r2SCAN+rVV10 run on film of Co2MnSi(110) on yttrium scandate (100) finished: shortest distance across = 1.90 Å, interface dipole = 1.21 eV
r2SCAN+rVV10 run on film of potassium hexachloroplatinate (111) on Ag2SiS3(10-1), coincidence cell 2 finished: work of separation = 0.243 J/m², shortest distance across = 2.78 Å, interface dipole = -0.467 eV
r2SCAN+rVV10 with HSE06 band edges run on platinum(110)/lithium zinc nitride (110) (remark: this method failed a lab check: a barrier's change between two metals on one substrate) finished: electron barrier = 0.949 eV, hole barrier = 0.950 eV
r2SCAN+rVV10 run on film of tantalum(110) on BaAu2O4(110), coincidence cell 3 finished: shortest distance across = 1.96 Å, interface dipole = 0.0935 eV
DFT (r2SCAN) run on (Nb,Ac)Ox-inserted amorphous SiO2/HfO2 (inserted cations: 75% Nb, 25% Ac) (remark: a learned potential made the glass) finished: threshold shift = -0.181 V, added thickness = 3.36 Å, energy per cation from its crystalline oxide = -0.333 eV
r2SCAN+rVV10 with HSE06 band edges run on Fm-3m CaTe(100) on I41/a BaAu2O4(112) finished: valence offset (film less substrate) = 1.51 eV, conduction offset (film less substrate) = 0.528 eV
r2SCAN+rVV10 with HSE06 band edges run on rhenium(0001)/calcium orthostannate (010) (remark: this method failed a lab check: a barrier's change between two metals on one substrate) finished: electron barrier = 1.04 eV, hole barrier = 3.44 eV
r2SCAN+rVV10 run on film of Mg3NF3(100) on cubic germanium telluride (100), coincidence cell 2 finished: work of separation = 0.541 J/m², shortest distance across = 2.07 Å, interface dipole = -1.56 eV
r2SCAN+rVV10 run on film of Bi2Al4O9(100) on cobalt(II) fluoride (100), coincidence cell 2 finished: work of separation = 0.220 J/m², shortest distance across = 2.85 Å, interface dipole = -0.300 eV
r2SCAN+rVV10 run on P42/mnm SnO2(100) on P21/c Ca3WO6(010), fit 2 finished: work of separation = 2.20 J/m², shortest distance across = 2.01 Å, interface dipole = 2.24 eV
r2SCAN+rVV10 with HSE06 band edges run on triiron silicide (110)/hexagonal silicon nitride (10-10) (remark: this method failed a lab check: a barrier's change between two metals on one substrate) finished: electron barrier = 3.81 eV, hole barrier = 1.98 eV
r2SCAN+rVV10 with HSE06 band edges run on BaCu2S2(100) on a lanthanum oxychloride (001) substrate finished: valence offset (film less substrate) = 3.68 eV, conduction offset (film less substrate) = 0.105 eV
r2SCAN+rVV10 with HSE06 band edges run on aluminum(111)/Al5C3N(0001) (remark: this method failed a lab check: a barrier's change between two metals on one substrate) finished: electron barrier = 0.939 eV, hole barrier = 1.36 eV
r2SCAN+rVV10 with HSE06 band edges run on I4/mmm Bi2O2Te(103) on Ia-3 Mg3P2(110) finished: valence offset (film less substrate) = 0.945 eV, conduction offset (film less substrate) = -1.09 eV
r2SCAN+rVV10 run on film of indium(110) on magnesium carbonate (10-14) finished: shortest distance across = 2.83 Å, interface dipole = 0.232 eV
r2SCAN+rVV10 run on vanadium(110) in contact with Al-terminated Ti2AlC(0001) finished: work of separation = 3.90 J/m², work of adhesion (at most twice the metal's surface energy) = 3.90 J/m², contact angle = 70.4 degrees, spacing = 2.11 Å